r2SCAN+rVV10 predicts that RbKCuP in Pnma, #62 has a D_calc of 3.38 g cm⁻³, an energy above the convex hull of competing phases of 4 meV per atom and a cohesive energy Ec of 2.77 eV/atom. r2SCAN+D4 predicts that YSF in P63mc has a heat of formation of -3.3 eV/atom. r2SCAN+rVV10 predicts that Ca₃Be₄Zn₂As₆ in C2/m, #12 has a heat of formation of -0.8 eV/atom. r2SCAN+U, scaled to measurement predicts that Rb₂ZrO₃ (rubidium metazirconate) in C2/m, #12 has a Mn⁴⁺ ²E line position calculated with r²SCAN+U of 2.05 eV. HSE06+D3 predicts that AsI3 in R-3 has a calculated Eg of 2.8 eV. Experiment gives AsI3 (R-3) a band gap of 2.08 eV (293 K, indirect, optical absorption). HSE06, with the vacuum from r2SCAN+rVV10 gives the (100) surface of NbReO6 in C2 a HSE06 ionisation potential (IP) of 9.14 eV and a HSE06 electron affinity of 6.44 eV. the study of a defect (r2SCAN, against HSE06's band edges) predicts that a germanium atom occupying an antimony lattice site in kyawthuite (bismuth antimonate) in C2/c, #15 has a defect formation energy for a midgap Fermi level, minimized over the allowed atomic chemical potentials of 1.19 eV. PBEsol gives DyFeSi in P4/nmm, #129 a D_calc of 8.03 g cm⁻³ and a DOS at EF of 0.97 per eV per atom. VASP (PBEsol) predicts that ZnTe doped to 10^17.62 cm⁻³ with phosphorus and grown at 1000 °C in 10^0 bar of hydrogen with the anion chemical potential a fraction 0.31 of the way from the anion-poor to the anion-rich limit has a log10 hole carrier concentration (cm-3) of 18.63, an acceptor level EA of 0.0447 eV, a solid solubility as log10(atoms/cm³) of 20.28 and a solute supersaturation Δμ of -1.07 eV. r2SCAN gives Li2ZnIn2O5 in Cm an ionisation energy of a hydrogen-like donor of 10.85 meV, a donor Bohr radius of 30.1 Å and an effective static dielectric constant seen by a point charge of 22.1. PET-MAD predicts that the (10-12) surface of LaCuSn in P63/mmc has a non-dissociative CH₄ adsorption energy for structures optimised and evaluated with a machine-learning interatomic potential of -0.31 eV and a machine-learned force field (MLFF) energy of side-by-side CH₄ dissociation products at MLFF-optimized geometries of -0.60 eV. band alignment in G0W0 (on r2SCAN's bands) predicts that Be₄TeSe₃(112̄0) surface in R3m, #160 has an IP (G0W0) of 6.14 eV. r2SCAN predicts that PdAgAu(001) surface in Imm2, #44 has a surface energy σ of 1.3 J/m2. r2SCAN predicts that C₁₁H₉O₁₀ in R3̄, #148 has a r2SCAN high-frequency relative permittivity of 1.96. VASP (PBEsol) predicts that WS2, doped with 10^20.6 cm⁻³ Nb, grown at 1000 °C with anion share 0.75 (remark: an upper limit) has a log₁₀ of the concentration of compensating charges in cm⁻³ of 12. r2SCAN gives CsPt₂Sn₂ in P3̄m1, #164 a D_calc of 8.39 g cm⁻³, an energy above the convex hull of competing phases of 198 meV per atom, a cohesive energy Ec of 4.06 eV/atom and a DOS at EF of 0.52 per eV per atom.